DFT results

r2SCAN+rVV10 run on pristine Cu(111), reaction [C4H9S]* + AlH3(NMe3) → H* + [C4H9S]AlH2(NMe3) (AlH3(NMe3) = trihydrido(trimethylamine)aluminium) at a full inhibitor layer of butanethiol (bound by BuSH → C4H9S* + ½ H2; 6.1 per nm²), less one molecule per cell,, 1.48 nm² supercell finished: Bader charge of the reacting Cu atom at the transition state = 0.12 e, Bader charge of the reacting S atom at the transition state = -0.52 e, Bader charge of the reacting Al atom at the transition state = 2.32 e, Bader charge of the reacting H atom at the transition state = -0.66 e